Calculated properties

B at the Σ9 (221)[1-10] symmetric tilt grain boundary in bcc Mo, most stable interstitial site, one solute atom per 0.89 nm²
functional: r2SCAN
remark: this method missed its lab check
segregation energy from an interstitial site in bulk Mo (negative if bound): -2.95 eV